Relaxed structures from a DFT study of these cases:
- a 2-atom Sb cluster on Rh(111)
- a single Sb adatom on Rh(111)
- a 3-atom Sb cluster on Rh(111)
- a 4-atom Sb cluster on Rh(111)
- a 5-atom Sb cluster on Rh(111)
- a 6-atom Sb cluster on Rh(111)

They can include metastable forms and reference structures, such as a clean host or a free molecule. Learned potentials proposed many of the starting structures, and made any amorphous part.

A slab (Rh64Sb3), relaxed in PBEsol with the first 32 atoms held:
67
Lattice="10.692 0 0 5.346 9.2596 0 0 0 25.047" pbc="T T F"
Rh 1.336 0.772 1.996
Rh 4.01 0.772 1.996
Rh 6.682 0.772 1.996
Rh 9.356 0.772 1.996
Rh 2.673 3.087 1.996
Rh 5.346 3.087 1.996
Rh 8.019 3.087 1.996
Rh 10.692 3.087 1.996
Rh 4.01 5.401 1.996
Rh 6.682 5.401 1.996
Rh 9.356 5.401 1.996
Rh 12.028 5.401 1.996
Rh 5.346 7.716 1.996
Rh 8.019 7.716 1.996
Rh 10.692 7.716 1.996
Rh 13.365 7.716 1.996
Rh 2.673 1.543 4.178
Rh 5.346 1.543 4.178
Rh 8.019 1.543 4.178
Rh 10.692 1.543 4.178
Rh 4.01 3.858 4.178
Rh 6.682 3.858 4.178
Rh 9.356 3.858 4.178
Rh 12.028 3.858 4.178
Rh 5.346 6.173 4.178
Rh 8.019 6.173 4.178
Rh 10.692 6.173 4.178
Rh 13.365 6.173 4.178
Rh 6.682 8.488 4.178
Rh 9.356 8.488 4.178
Rh 12.028 8.488 4.178
Rh 14.702 8.488 4.178
Rh 0.015 0.009 6.321
Rh 2.682 0.003 6.346
Rh 8.01 0.004 6.324
Rh 1.344 2.321 6.346
Rh 4.018 2.32 6.335
Rh 6.681 2.31 6.325
Rh 9.348 2.314 6.309
Rh 5.341 4.631 6.325
Rh 8.033 4.638 6.329
Rh 10.696 4.633 6.339
Rh 13.358 4.622 6.346
Rh 4.008 6.935 6.324
Rh 6.678 6.939 6.309
Rh 9.361 6.946 6.339
Rh 12.033 6.947 6.304
Rh 10.682 9.257 6.347
Rh 1.298 0.749 8.495
Rh 6.723 0.776 8.485
Rh 9.356 0.771 8.459
Rh 5.402 3.119 8.508
Rh 8.027 3.089 8.464
Rh 10.653 3.056 8.512
Rh 4.034 5.434 8.485
Rh 6.689 5.407 8.464
Rh 9.339 5.392 8.516
Rh 12.046 5.446 8.508
Rh 5.346 7.717 8.459
Rh 7.974 7.698 8.512
Rh 10.739 7.709 8.508
Rh 13.373 7.721 8.462
Rh 4.011 0.754 8.576
Rh 2.659 3.096 8.576
Sb 4.153 2.398 10.604
Sb 11.858 3.956 10.572
Sb 9.355 8.291 10.572

A slab (Rh64Sb3), relaxed in PBEsol with the first 32 atoms held:
67
Lattice="10.692 0 0 5.346 9.2596 0 0 0 25.047" pbc="T T F"
Rh 1.336 0.772 1.996
Rh 4.01 0.772 1.996
Rh 6.682 0.772 1.996
Rh 9.356 0.772 1.996
Rh 2.673 3.087 1.996
Rh 5.346 3.087 1.996
Rh 8.019 3.087 1.996
Rh 10.692 3.087 1.996
Rh 4.01 5.401 1.996
Rh 6.682 5.401 1.996
Rh 9.356 5.401 1.996
Rh 12.028 5.401 1.996
Rh 5.346 7.716 1.996
Rh 8.019 7.716 1.996
Rh 10.692 7.716 1.996
Rh 13.365 7.716 1.996
Rh 2.673 1.543 4.178
Rh 5.346 1.543 4.178
Rh 8.019 1.543 4.178
Rh 10.692 1.543 4.178
Rh 4.01 3.858 4.178
Rh 6.682 3.858 4.178
Rh 9.356 3.858 4.178
Rh 12.028 3.858 4.178
Rh 5.346 6.173 4.178
Rh 8.019 6.173 4.178
Rh 10.692 6.173 4.178
Rh 13.365 6.173 4.178
Rh 6.682 8.488 4.178
Rh 9.356 8.488 4.178
Rh 12.028 8.488 4.178
Rh 14.702 8.488 4.178
Rh 10.687 0 6.322
Rh 1.337 2.315 6.319
Rh 4.013 2.305 6.321
Rh 6.686 2.314 6.321
Rh 9.353 2.31 6.321
Rh 5.355 4.635 6.32
Rh 8.021 4.633 6.327
Rh 10.691 4.642 6.329
Rh 13.358 4.637 6.321
Rh 6.686 6.944 6.327
Rh 9.354 6.944 6.336
Rh 14.702 6.949 6.322
Rh 12.026 6.954 6.34
Rh 8.029 9.252 6.329
Rh 10.699 9.252 6.34
Rh 13.361 9.257 6.33
Rh 1.329 0.785 8.467
Rh 3.99 0.808 8.478
Rh 6.671 0.832 8.519
Rh 9.376 0.783 8.479
Rh 2.673 3.087 8.464
Rh 5.34 3.099 8.463
Rh 8.019 3.083 8.465
Rh 10.7 3.073 8.467
Rh 9.363 5.332 8.518
Rh 4.018 5.39 8.463
Rh 6.668 5.393 8.474
Rh 12.051 5.366 8.477
Rh 5.343 7.718 8.465
Rh 13.412 7.676 8.52
Rh 7.963 7.758 8.518
Rh 10.7 7.721 8.57
Sb 9.203 6.858 10.564
Sb 12.179 8.576 10.579
Sb 10.668 7.732 12.737

A slab (Rh64Sb3, net moment 1.5 μB), relaxed in r2SCAN+rVV10 with the first 32 atoms held:
67
Lattice="10.7147 0 0 5.3573 9.2792 0 0 0 25.1" pbc="T T F"
Rh 1.339 0.774 2
Rh 4.019 0.774 2
Rh 6.696 0.774 2
Rh 9.376 0.774 2
Rh 2.679 3.093 2
Rh 5.357 3.093 2
Rh 8.036 3.093 2
Rh 10.715 3.093 2
Rh 4.019 5.412 2
Rh 6.696 5.412 2
Rh 9.376 5.412 2
Rh 12.054 5.412 2
Rh 5.357 7.732 2
Rh 8.036 7.732 2
Rh 10.715 7.732 2
Rh 13.393 7.732 2
Rh 2.679 1.546 4.187
Rh 5.357 1.546 4.187
Rh 8.036 1.546 4.187
Rh 10.715 1.546 4.187
Rh 4.019 3.866 4.187
Rh 6.696 3.866 4.187
Rh 9.376 3.866 4.187
Rh 12.054 3.866 4.187
Rh 5.357 6.186 4.187
Rh 8.036 6.186 4.187
Rh 10.715 6.186 4.187
Rh 13.393 6.186 4.187
Rh 6.696 8.506 4.187
Rh 9.376 8.506 4.187
Rh 12.054 8.506 4.187
Rh 14.733 8.506 4.187
Rh 4.003 2.323 6.335
Rh 6.707 2.324 6.338
Rh 2.674 4.625 6.335
Rh 5.36 4.641 6.342
Rh 8.044 4.632 6.334
Rh 10.713 4.646 6.35
Rh 4.027 6.966 6.338
Rh 6.695 6.97 6.334
Rh 12.044 6.96 6.348
Rh 8.041 9.274 6.35
Rh 10.711 9.27 6.349
Rh 13.385 9.274 6.327
Rh 0.008 0.01 6.358
Rh 9.388 2.321 6.357
Rh 12.048 2.316 6.371
Rh 9.378 6.961 6.351
Rh 9.335 0.75 8.538
Rh 4.077 0.814 8.535
Rh 6.707 0.778 8.492
Rh 2.716 3.115 8.498
Rh 5.365 3.099 8.494
Rh 8.005 3.097 8.5
Rh 4.027 5.416 8.494
Rh 6.695 5.412 8.494
Rh 9.329 5.429 8.54
Rh 12.119 5.444 8.535
Rh 5.346 7.704 8.5
Rh 8.027 7.685 8.54
Rh 10.734 7.743 8.511
Rh 13.402 7.739 8.492
Rh 1.349 0.769 8.627
Rh 10.716 3.103 8.627
Sb 10.568 1.462 10.643
Sb 10.736 4.883 10.59
Sb 8.257 9.176 10.59

A slab (Rh64Sb3), relaxed in RPBE with the first 32 atoms held:
67
Lattice="10.9002 0 0 5.4501 9.4399 0 0 0 25.5347" pbc="T T F"
Rh 1.362 0.787 2.035
Rh 4.088 0.787 2.035
Rh 6.812 0.787 2.035
Rh 9.538 0.787 2.035
Rh 2.725 3.147 2.035
Rh 5.45 3.147 2.035
Rh 8.175 3.147 2.035
Rh 10.9 3.147 2.035
Rh 4.088 5.506 2.035
Rh 6.812 5.506 2.035
Rh 9.538 5.506 2.035
Rh 12.262 5.506 2.035
Rh 5.45 7.866 2.035
Rh 8.175 7.866 2.035
Rh 10.9 7.866 2.035
Rh 13.625 7.866 2.035
Rh 2.725 1.573 4.259
Rh 5.45 1.573 4.259
Rh 8.175 1.573 4.259
Rh 10.9 1.573 4.259
Rh 4.088 3.933 4.259
Rh 6.812 3.933 4.259
Rh 9.538 3.933 4.259
Rh 12.262 3.933 4.259
Rh 5.45 6.293 4.259
Rh 8.175 6.293 4.259
Rh 10.9 6.293 4.259
Rh 13.625 6.293 4.259
Rh 6.812 8.653 4.259
Rh 9.538 8.653 4.259
Rh 12.262 8.653 4.259
Rh 14.988 8.653 4.259
Rh 4.072 2.36 6.439
Rh 6.823 2.363 6.437
Rh 2.718 4.706 6.438
Rh 5.453 4.721 6.439
Rh 8.186 4.715 6.439
Rh 4.096 7.087 6.437
Rh 6.814 7.092 6.439
Rh 12.251 7.08 6.45
Rh 13.619 9.436 6.431
Rh 0.009 0.012 6.465
Rh 9.552 2.361 6.465
Rh 12.255 2.356 6.479
Rh 10.898 4.726 6.457
Rh 9.54 7.081 6.458
Rh 8.18 9.435 6.457
Rh 10.895 9.43 6.45
Rh 6.823 0.792 8.624
Rh 2.768 3.171 8.633
Rh 5.458 3.154 8.623
Rh 8.138 3.15 8.633
Rh 4.098 5.51 8.623
Rh 6.808 5.504 8.627
Rh 5.435 7.833 8.633
Rh 10.921 7.878 8.646
Rh 13.635 7.873 8.623
Rh 4.149 0.829 8.681
Rh 9.495 0.762 8.684
Rh 9.488 5.521 8.688
Rh 12.33 5.539 8.681
Rh 8.163 7.816 8.688
Rh 1.37 0.783 8.779
Rh 10.901 3.155 8.779
Sb 10.752 1.487 10.818
Sb 10.925 4.96 10.76
Sb 8.395 9.341 10.76

A slab (Rh64Sb3, net moment 1.5 μB), relaxed in r2SCAN+rVV10 with the first 32 atoms held:
67
Lattice="10.7147 0 0 5.3573 9.2792 0 0 0 25.1" pbc="T T F"
Rh 1.339 0.774 2
Rh 4.019 0.774 2
Rh 6.696 0.774 2
Rh 9.376 0.774 2
Rh 2.679 3.093 2
Rh 5.357 3.093 2
Rh 8.036 3.093 2
Rh 10.715 3.093 2
Rh 4.019 5.412 2
Rh 6.696 5.412 2
Rh 9.376 5.412 2
Rh 12.054 5.412 2
Rh 5.357 7.732 2
Rh 8.036 7.732 2
Rh 10.715 7.732 2
Rh 13.393 7.732 2
Rh 2.679 1.546 4.187
Rh 5.357 1.546 4.187
Rh 8.036 1.546 4.187
Rh 10.715 1.546 4.187
Rh 4.019 3.866 4.187
Rh 6.696 3.866 4.187
Rh 9.376 3.866 4.187
Rh 12.054 3.866 4.187
Rh 5.357 6.186 4.187
Rh 8.036 6.186 4.187
Rh 10.715 6.186 4.187
Rh 13.393 6.186 4.187
Rh 6.696 8.506 4.187
Rh 9.376 8.506 4.187
Rh 12.054 8.506 4.187
Rh 14.733 8.506 4.187
Rh 10.709 0 6.34
Rh 1.338 2.319 6.34
Rh 4.019 2.309 6.339
Rh 6.7 2.319 6.337
Rh 9.372 2.315 6.34
Rh 5.364 4.644 6.342
Rh 8.036 4.642 6.341
Rh 13.385 4.645 6.339
Rh 10.713 4.652 6.346
Rh 4.019 6.962 6.338
Rh 6.699 6.958 6.341
Rh 8.046 9.272 6.346
Rh 13.388 9.276 6.342
Rh 9.373 6.958 6.35
Rh 12.05 6.968 6.356
Rh 10.721 9.271 6.356
Rh 1.331 0.784 8.497
Rh 3.999 0.805 8.502
Rh 6.685 0.831 8.544
Rh 9.392 0.783 8.505
Rh 2.678 3.092 8.496
Rh 5.351 3.102 8.491
Rh 8.034 3.09 8.491
Rh 10.72 3.08 8.497
Rh 9.38 5.343 8.542
Rh 4.023 5.402 8.491
Rh 6.679 5.403 8.499
Rh 12.072 5.38 8.502
Rh 5.354 7.732 8.491
Rh 13.438 7.694 8.545
Rh 7.978 7.771 8.542
Rh 10.72 7.735 8.602
Sb 9.212 6.866 10.589
Sb 12.209 8.597 10.604
Sb 10.69 7.744 12.755

A slab (Rh64Sb3), relaxed in RPBE with the first 32 atoms held:
67
Lattice="10.9002 0 0 5.4501 9.4399 0 0 0 25.5347" pbc="T T F"
Rh 1.362 0.787 2.035
Rh 4.088 0.787 2.035
Rh 6.812 0.787 2.035
Rh 9.538 0.787 2.035
Rh 2.725 3.147 2.035
Rh 5.45 3.147 2.035
Rh 8.175 3.147 2.035
Rh 10.9 3.147 2.035
Rh 4.088 5.506 2.035
Rh 6.812 5.506 2.035
Rh 9.538 5.506 2.035
Rh 12.262 5.506 2.035
Rh 5.45 7.866 2.035
Rh 8.175 7.866 2.035
Rh 10.9 7.866 2.035
Rh 13.625 7.866 2.035
Rh 2.725 1.573 4.259
Rh 5.45 1.573 4.259
Rh 8.175 1.573 4.259
Rh 10.9 1.573 4.259
Rh 4.088 3.933 4.259
Rh 6.812 3.933 4.259
Rh 9.538 3.933 4.259
Rh 12.262 3.933 4.259
Rh 5.45 6.293 4.259
Rh 8.175 6.293 4.259
Rh 10.9 6.293 4.259
Rh 13.625 6.293 4.259
Rh 6.812 8.653 4.259
Rh 9.538 8.653 4.259
Rh 12.262 8.653 4.259
Rh 14.988 8.653 4.259
Rh 4.09 2.349 6.437
Rh 1.362 2.359 6.436
Rh 6.816 2.356 6.44
Rh 9.533 2.355 6.438
Rh 5.458 4.725 6.438
Rh 8.177 4.724 6.446
Rh 10.896 4.734 6.448
Rh 13.617 4.727 6.437
Rh 6.817 7.079 6.445
Rh 14.985 7.085 6.441
Rh 8.185 9.429 6.447
Rh 13.618 9.436 6.448
Rh 16.344 9.439 6.438
Rh 9.536 7.079 6.457
Rh 12.257 7.09 6.461
Rh 10.907 9.43 6.461
Rh 1.353 0.799 8.626
Rh 4.065 0.824 8.634
Rh 9.558 0.798 8.635
Rh 2.724 3.146 8.623
Rh 8.174 3.141 8.624
Rh 10.906 3.133 8.626
Rh 5.443 3.157 8.621
Rh 4.093 5.495 8.621
Rh 6.794 5.496 8.631
Rh 12.284 5.468 8.634
Rh 5.445 7.868 8.624
Rh 6.799 0.845 8.692
Rh 9.544 5.436 8.69
Rh 13.669 7.825 8.693
Rh 8.117 7.907 8.69
Rh 10.908 7.871 8.757
Sb 9.383 6.992 10.773
Sb 12.412 8.741 10.79
Sb 10.875 7.877 12.99

A slab (Rh64Sb4), relaxed in PBEsol with the first 32 atoms held:
68
Lattice="10.692 0 0 5.346 9.2596 0 0 0 25.047" pbc="T T F"
Rh 1.336 0.772 1.996
Rh 4.01 0.772 1.996
Rh 6.682 0.772 1.996
Rh 9.356 0.772 1.996
Rh 2.673 3.087 1.996
Rh 5.346 3.087 1.996
Rh 8.019 3.087 1.996
Rh 10.692 3.087 1.996
Rh 4.01 5.401 1.996
Rh 6.682 5.401 1.996
Rh 9.356 5.401 1.996
Rh 12.028 5.401 1.996
Rh 5.346 7.716 1.996
Rh 8.019 7.716 1.996
Rh 10.692 7.716 1.996
Rh 13.365 7.716 1.996
Rh 2.673 1.543 4.178
Rh 5.346 1.543 4.178
Rh 8.019 1.543 4.178
Rh 10.692 1.543 4.178
Rh 4.01 3.858 4.178
Rh 6.682 3.858 4.178
Rh 9.356 3.858 4.178
Rh 12.028 3.858 4.178
Rh 5.346 6.173 4.178
Rh 8.019 6.173 4.178
Rh 10.692 6.173 4.178
Rh 13.365 6.173 4.178
Rh 6.682 8.488 4.178
Rh 9.356 8.488 4.178
Rh 12.028 8.488 4.178
Rh 14.702 8.488 4.178
Rh 0.007 0.01 6.339
Rh 3.998 2.317 6.324
Rh 6.686 2.322 6.325
Rh 9.372 2.316 6.341
Rh 2.671 4.62 6.339
Rh 5.344 4.628 6.325
Rh 8.025 4.625 6.321
Rh 10.699 4.634 6.346
Rh 9.359 6.949 6.326
Rh 12.025 6.932 6.342
Rh 4.014 6.953 6.316
Rh 6.681 6.955 6.319
Rh 10.69 9.248 6.33
Rh 13.358 9.249 6.314
Rh 8.026 9.258 6.331
Rh 12.025 2.316 6.352
Rh 9.312 0.749 8.513
Rh 4.073 0.801 8.508
Rh 6.693 0.776 8.467
Rh 2.7 3.063 8.513
Rh 5.369 3.086 8.475
Rh 7.988 3.091 8.475
Rh 4.07 5.444 8.496
Rh 6.687 5.405 8.467
Rh 9.308 5.425 8.494
Rh 5.343 7.7 8.473
Rh 8.012 7.674 8.509
Rh 10.712 7.731 8.486
Rh 13.37 7.739 8.465
Rh 1.345 0.766 8.584
Rh 10.68 3.084 8.59
Rh 12.057 5.441 8.613
Sb 10.565 1.435 10.62
Sb 2.962 4.543 10.585
Sb 10.511 4.774 10.624
Sb 8.22 9.166 10.565

A slab (Rh64Sb4), relaxed in PBEsol with the first 32 atoms held:
68
Lattice="10.692 0 0 5.346 9.2596 0 0 0 25.047" pbc="T T F"
Rh 1.336 0.772 1.996
Rh 4.01 0.772 1.996
Rh 6.682 0.772 1.996
Rh 9.356 0.772 1.996
Rh 2.673 3.087 1.996
Rh 5.346 3.087 1.996
Rh 8.019 3.087 1.996
Rh 10.692 3.087 1.996
Rh 4.01 5.401 1.996
Rh 6.682 5.401 1.996
Rh 9.356 5.401 1.996
Rh 12.028 5.401 1.996
Rh 5.346 7.716 1.996
Rh 8.019 7.716 1.996
Rh 10.692 7.716 1.996
Rh 13.365 7.716 1.996
Rh 2.673 1.543 4.178
Rh 5.346 1.543 4.178
Rh 8.019 1.543 4.178
Rh 10.692 1.543 4.178
Rh 4.01 3.858 4.178
Rh 6.682 3.858 4.178
Rh 9.356 3.858 4.178
Rh 12.028 3.858 4.178
Rh 5.346 6.173 4.178
Rh 8.019 6.173 4.178
Rh 10.692 6.173 4.178
Rh 13.365 6.173 4.178
Rh 6.682 8.488 4.178
Rh 9.356 8.488 4.178
Rh 12.028 8.488 4.178
Rh 14.702 8.488 4.178
Rh 2.671 0.004 6.329
Rh 5.364 0.002 6.332
Rh 1.334 2.307 6.323
Rh 4.005 2.306 6.312
Rh 6.689 2.326 6.337
Rh 9.363 2.315 6.337
Rh 2.682 4.639 6.329
Rh 5.348 4.63 6.337
Rh 8.011 4.62 6.342
Rh 10.691 4.634 6.325
Rh 4.013 6.945 6.339
Rh 6.692 6.945 6.302
Rh 9.345 6.93 6.309
Rh 12.027 6.951 6.334
Rh 16.029 9.258 6.341
Rh 8.021 0.003 6.366
Rh 1.374 0.773 8.482
Rh 3.99 0.782 8.483
Rh 6.655 0.786 8.532
Rh 2.68 3.088 8.46
Rh 5.305 3.062 8.508
Rh 10.747 3.117 8.505
Rh 3.991 5.39 8.509
Rh 6.698 5.441 8.509
Rh 9.372 5.423 8.478
Rh 12.039 5.384 8.479
Rh 5.398 7.694 8.483
Rh 8.022 7.713 8.454
Rh 10.648 7.686 8.488
Rh 9.375 0.764 8.598
Rh 8.004 3.099 8.567
Rh 13.348 7.689 8.592
Sb 9.493 2.441 10.608
Sb 6.511 3.947 10.571
Sb 14.903 8.342 10.623
Sb 11.768 8.541 10.591

A slab (Rh64Sb4), relaxed in PBEsol with the first 32 atoms held:
68
Lattice="10.692 0 0 5.346 9.2596 0 0 0 25.047" pbc="T T F"
Rh 1.336 0.772 1.996
Rh 4.01 0.772 1.996
Rh 6.682 0.772 1.996
Rh 9.356 0.772 1.996
Rh 2.673 3.087 1.996
Rh 5.346 3.087 1.996
Rh 8.019 3.087 1.996
Rh 10.692 3.087 1.996
Rh 4.01 5.401 1.996
Rh 6.682 5.401 1.996
Rh 9.356 5.401 1.996
Rh 12.028 5.401 1.996
Rh 5.346 7.716 1.996
Rh 8.019 7.716 1.996
Rh 10.692 7.716 1.996
Rh 13.365 7.716 1.996
Rh 2.673 1.543 4.178
Rh 5.346 1.543 4.178
Rh 8.019 1.543 4.178
Rh 10.692 1.543 4.178
Rh 4.01 3.858 4.178
Rh 6.682 3.858 4.178
Rh 9.356 3.858 4.178
Rh 12.028 3.858 4.178
Rh 5.346 6.173 4.178
Rh 8.019 6.173 4.178
Rh 10.692 6.173 4.178
Rh 13.365 6.173 4.178
Rh 6.682 8.488 4.178
Rh 9.356 8.488 4.178
Rh 12.028 8.488 4.178
Rh 14.702 8.488 4.178
Rh 0.012 0.008 6.338
Rh 8.02 0.001 6.323
Rh 3.995 2.316 6.319
Rh 6.692 2.316 6.319
Rh 9.369 2.317 6.339
Rh 5.348 4.63 6.318
Rh 8.032 4.627 6.326
Rh 10.693 4.632 6.34
Rh 13.357 4.621 6.324
Rh 9.357 6.945 6.337
Rh 12.02 6.947 6.329
Rh 4.017 6.953 6.318
Rh 6.681 6.954 6.318
Rh 10.687 9.247 6.327
Rh 8.019 9.257 6.339
Rh 12.022 2.309 6.35
Rh 9.303 0.743 8.507
Rh 4.072 0.812 8.506
Rh 6.683 0.776 8.464
Rh 2.714 3.107 8.474
Rh 5.354 3.094 8.463
Rh 7.983 3.086 8.471
Rh 4.028 5.404 8.463
Rh 6.669 5.396 8.467
Rh 9.3 5.413 8.516
Rh 12.104 5.434 8.507
Rh 5.335 7.685 8.471
Rh 8.007 7.664 8.508
Rh 10.71 7.728 8.491
Rh 13.373 7.719 8.463
Rh 1.361 0.769 8.604
Rh 10.692 3.091 8.592
Sb 10.547 1.432 10.626
Sb 10.721 4.87 10.571
Sb 8.257 9.144 10.564
Sb 10.839 3.174 12.752

A slab (Rh64Sb4, net moment 2.1 μB), relaxed in r2SCAN+rVV10 with the first 32 atoms held:
68
Lattice="10.7147 0 0 5.3573 9.2792 0 0 0 25.1" pbc="T T F"
Rh 1.339 0.774 2
Rh 4.019 0.774 2
Rh 6.696 0.774 2
Rh 9.376 0.774 2
Rh 2.679 3.093 2
Rh 5.357 3.093 2
Rh 8.036 3.093 2
Rh 10.715 3.093 2
Rh 4.019 5.412 2
Rh 6.696 5.412 2
Rh 9.376 5.412 2
Rh 12.054 5.412 2
Rh 5.357 7.732 2
Rh 8.036 7.732 2
Rh 10.715 7.732 2
Rh 13.393 7.732 2
Rh 2.679 1.546 4.187
Rh 5.357 1.546 4.187
Rh 8.036 1.546 4.187
Rh 10.715 1.546 4.187
Rh 4.019 3.866 4.187
Rh 6.696 3.866 4.187
Rh 9.376 3.866 4.187
Rh 12.054 3.866 4.187
Rh 5.357 6.186 4.187
Rh 8.036 6.186 4.187
Rh 10.715 6.186 4.187
Rh 13.393 6.186 4.187
Rh 6.696 8.506 4.187
Rh 9.376 8.506 4.187
Rh 12.054 8.506 4.187
Rh 14.733 8.506 4.187
Rh 2.684 0 6.346
Rh 4.003 2.323 6.338
Rh 6.7 2.328 6.342
Rh 5.355 4.636 6.34
Rh 8.042 4.633 6.334
Rh 4.022 6.967 6.328
Rh 6.692 6.97 6.33
Rh 9.38 6.965 6.338
Rh 10.711 9.267 6.347
Rh 13.384 9.267 6.329
Rh 0.007 0.01 6.355
Rh 9.391 2.319 6.354
Rh 12.049 2.321 6.371
Rh 2.675 4.627 6.351
Rh 10.719 4.642 6.362
Rh 12.05 6.947 6.36
Rh 9.328 0.749 8.537
Rh 4.08 0.805 8.535
Rh 6.705 0.777 8.491
Rh 2.704 3.074 8.539
Rh 5.379 3.091 8.499
Rh 8.003 3.097 8.498
Rh 6.702 5.418 8.49
Rh 9.326 5.437 8.515
Rh 4.08 5.457 8.519
Rh 5.353 7.716 8.493
Rh 8.03 7.69 8.531
Rh 10.734 7.744 8.505
Rh 13.398 7.753 8.488
Rh 1.352 0.765 8.626
Rh 10.7 3.091 8.627
Rh 12.084 5.448 8.644
Sb 10.567 1.425 10.644
Sb 2.983 4.558 10.609
Sb 10.525 4.801 10.648
Sb 8.259 9.168 10.59

A slab (Rh64Sb4), relaxed in RPBE with the first 32 atoms held:
68
Lattice="10.9002 0 0 5.4501 9.4399 0 0 0 25.5347" pbc="T T F"
Rh 1.362 0.787 2.035
Rh 4.088 0.787 2.035
Rh 6.812 0.787 2.035
Rh 9.538 0.787 2.035
Rh 2.725 3.147 2.035
Rh 5.45 3.147 2.035
Rh 8.175 3.147 2.035
Rh 10.9 3.147 2.035
Rh 4.088 5.506 2.035
Rh 6.812 5.506 2.035
Rh 9.538 5.506 2.035
Rh 12.262 5.506 2.035
Rh 5.45 7.866 2.035
Rh 8.175 7.866 2.035
Rh 10.9 7.866 2.035
Rh 13.625 7.866 2.035
Rh 2.725 1.573 4.259
Rh 5.45 1.573 4.259
Rh 8.175 1.573 4.259
Rh 10.9 1.573 4.259
Rh 4.088 3.933 4.259
Rh 6.812 3.933 4.259
Rh 9.538 3.933 4.259
Rh 12.262 3.933 4.259
Rh 5.45 6.293 4.259
Rh 8.175 6.293 4.259
Rh 10.9 6.293 4.259
Rh 13.625 6.293 4.259
Rh 6.812 8.653 4.259
Rh 9.538 8.653 4.259
Rh 12.262 8.653 4.259
Rh 14.988 8.653 4.259
Rh 4.071 2.363 6.446
Rh 6.815 2.368 6.441
Rh 5.446 4.718 6.443
Rh 8.183 4.716 6.438
Rh 4.091 7.087 6.433
Rh 6.811 7.092 6.435
Rh 9.541 7.085 6.446
Rh 10.895 9.428 6.449
Rh 13.618 9.428 6.431
Rh 0.007 0.011 6.461
Rh 2.73 0 6.452
Rh 9.555 2.36 6.461
Rh 12.258 2.362 6.481
Rh 2.72 4.706 6.46
Rh 10.906 4.722 6.469
Rh 12.257 7.064 6.462
Rh 6.821 0.792 8.621
Rh 5.473 3.144 8.632
Rh 8.137 3.151 8.631
Rh 6.817 5.511 8.623
Rh 5.444 7.846 8.629
Rh 10.921 7.881 8.64
Rh 13.629 7.89 8.621
Rh 4.152 0.817 8.681
Rh 9.488 0.761 8.682
Rh 2.755 3.128 8.692
Rh 9.487 5.53 8.662
Rh 4.151 5.551 8.663
Rh 8.168 7.821 8.677
Rh 1.37 0.778 8.774
Rh 10.883 3.142 8.778
Rh 12.292 5.547 8.793
Sb 10.75 1.45 10.818
Sb 3.025 4.65 10.782
Sb 10.713 4.873 10.822
Sb 8.39 9.332 10.759

A slab (Rh64Sb4, net moment 1.9 μB), relaxed in r2SCAN+rVV10 with the first 32 atoms held:
68
Lattice="10.7147 0 0 5.3573 9.2792 0 0 0 25.1" pbc="T T F"
Rh 1.339 0.774 2
Rh 4.019 0.774 2
Rh 6.696 0.774 2
Rh 9.376 0.774 2
Rh 2.679 3.093 2
Rh 5.357 3.093 2
Rh 8.036 3.093 2
Rh 10.715 3.093 2
Rh 4.019 5.412 2
Rh 6.696 5.412 2
Rh 9.376 5.412 2
Rh 12.054 5.412 2
Rh 5.357 7.732 2
Rh 8.036 7.732 2
Rh 10.715 7.732 2
Rh 13.393 7.732 2
Rh 2.679 1.546 4.187
Rh 5.357 1.546 4.187
Rh 8.036 1.546 4.187
Rh 10.715 1.546 4.187
Rh 4.019 3.866 4.187
Rh 6.696 3.866 4.187
Rh 9.376 3.866 4.187
Rh 12.054 3.866 4.187
Rh 5.357 6.186 4.187
Rh 8.036 6.186 4.187
Rh 10.715 6.186 4.187
Rh 13.393 6.186 4.187
Rh 6.696 8.506 4.187
Rh 9.376 8.506 4.187
Rh 12.054 8.506 4.187
Rh 14.733 8.506 4.187
Rh 8.037 -0.001 6.339
Rh 4.002 2.323 6.333
Rh 6.706 2.322 6.337
Rh 5.36 4.64 6.34
Rh 8.05 4.636 6.342
Rh 13.386 4.629 6.341
Rh 4.027 6.966 6.335
Rh 6.694 6.969 6.331
Rh 9.377 6.96 6.349
Rh 12.046 6.961 6.345
Rh 10.709 9.267 6.345
Rh 0.012 0.008 6.352
Rh 9.388 2.32 6.352
Rh 12.048 2.315 6.367
Rh 10.716 4.641 6.353
Rh 8.034 9.276 6.354
Rh 9.322 0.742 8.532
Rh 4.08 0.814 8.533
Rh 6.695 0.776 8.489
Rh 2.716 3.112 8.497
Rh 5.364 3.099 8.494
Rh 8 3.092 8.495
Rh 4.036 5.414 8.494
Rh 6.686 5.409 8.495
Rh 9.321 5.425 8.54
Rh 12.129 5.445 8.533
Rh 5.347 7.702 8.493
Rh 8.028 7.68 8.532
Rh 10.732 7.743 8.508
Rh 13.399 7.733 8.488
Rh 1.365 0.766 8.642
Rh 10.713 3.098 8.619
Sb 10.554 1.437 10.647
Sb 10.745 4.881 10.595
Sb 8.29 9.153 10.589
Sb 10.845 3.179 12.776
